DFT results

Calculations on a surface Ge atom (bonded to 5 O; 1.5 Å below the surface's top heavy atom; one of 6 alike) of clean rutile GeO₂(110) with r2SCAN on r2SCAN+rVV10 geometries (remark: less sure, as electrons probably drifted into a level that the hole pulls down) yield a Bader charge of Ge (with the core hole, counting its charge) of 2.71 e. Calculations on germanium on the ruthenium site in cubic ruthenium aluminide (Pm3̄m, No. 221) with DFT-r2SCAN yield a Bader charge of Ge of -0.86 e, a magnetic moment of Ge of 0.0 μB, a relaxation volume of 3.2 Å³, a shortest Ge-Al distance of 2.73 Å and a shortest Ge-Ru distance of 2.89 Å. Calculations on the germanium–germanium complex (Ge_{Si}–Ge_{Si}) in alpha-quartz silica (P3₂21, No. 154) (charge 0, atom: Ge with 4 O at 1.73 to 1.74 Å, part of the defect) with DFT-r2SCAN yield a Bader charge of Ge (ground state) of 2.57 e. With r2SCAN on r2SCAN+rVV10 geometries, we obtain for a Ge atom (in Br2Ge; bonded to 2 Br, and to 3 Cu of the surface) of reacted GeBr4 (split into Br2Ge (on Cu) and 2 × Br (on Cu)) on bare Cu(111) (coverage 1.14 per nm²) (remark: other products may be lower) a Bader charge of Ge (ground state) of 0.55 e, a Bader charge of Ge (with the core hole, counting its charge) of 0.27 e and an adsorbate's gain of Bader electrons with the core hole (which overstates the charge transfer) of 1.17. With r2SCAN on r2SCAN+rVV10 geometries, we obtain for a surface Ge atom (bonded to 3 Ge, and to Zn of the adsorbate; 0.4 Å below the adsorbate-free surface's top heavy atom) beside reacted ZnEt2 (split into C2H5Zn (on Ge) and C2H5 (on Ge)) on bare Ge(100), with buckled dimers (p(2×2)) (coverage 0.78 per nm²) (remark: other products may be lower) a Bader charge of Ge (ground state) of -0.15 e and a Bader charge of Ge (with the core hole, counting its charge) of -0.47 e. Calculations on a Ge atom (in Cl3Ge; bonded to 3 Cl, and to Ge of the surface) of reacted GeCl4 (split into Cl3Ge (on Ge) and Cl (on Si)) on Si0.5Ge0.5(100)-(2×1), with one H on each dimer atom (coverage 0.82 per nm²) with r2SCAN on r2SCAN+rVV10 geometries (remark: one random arrangement of the alloy; other products may be lower) yield a Bader charge of Ge (ground state) of 1.36 e, a Bader charge of Ge (with the core hole, counting its charge) of 1.34 e and an adsorbate's gain of Bader electrons with the core hole (which overstates the charge transfer) of 0.50. Calculations on the fluorine–germanium complex (Fᵢ–Ge_{Zr}) in monoclinic zirconia (charge -1, on the O site with 3 Zr at 2.05 to 2.16 Å, atom: Ge with 5 O at 1.81 to 2.28 Å, part of the defect) with DFT-r2SCAN yield a Bader charge of Ge (ground state) of 2.45 e. With DFT-r2SCAN, we obtain for Ge substituting for W in amorphous WN (mean across local environments, one per site) (remark: a learned potential made the glass) a Bader charge of Ge of 0.99 e, a Bader volume of Ge of 12.1 Å³, a magnetic moment of Ge of 0.0 μB and a distance from Ge to its nearest atom of 1.90 Å. With DFT-r2SCAN, we obtain for the vacancy–germanium complex (V_{O}–Ge_{Al}) in α-alumina (R3̄c, No. 167) (charge -1, atom: Ge with 5 O at 2.10 to 2.51 Å, part of the defect) (remark: the vacancy's electrons may be shared out unevenly) a Bader charge of Ge (ground state) of 0.86 e. With DFT-r2SCAN, we obtain for germanium hopping between interstitial positions in orthorhombic titanium disilicide (Fddd, No. 70) (cell setting with a < b < c) a Bader charge of Ge (in the lowest state) of -0.62 e, a magnetic moment of Ge (in the lowest state) of 0.0 μB, a relaxation volume (in the lowest state) of 20.3 Å³, a shortest Ge-Si distance (in the lowest state) of 2.55 Å and a shortest Ge-Ti distance (in the lowest state) of 2.58 Å. With DFT-r2SCAN, we obtain for the nitrogen–germanium complex (Nᵢ–Ge_{Al}) in 2H-aluminum nitride (charge 0, atom: Ge with 4 N at 1.75 to 1.89 Å, part of the defect) a Bader charge of Ge (ground state) of 2.00 e.